Formula & Space group & Functional & Result \\
\hline
CoNiSi & F-43m & SevenNet-l3i5 (machine-learned potential) & B0 177 GPa \\
TaVSi2 & Pmmm & GGA-PBEsol & heat of formation -0.31 eV atom⁻¹ \\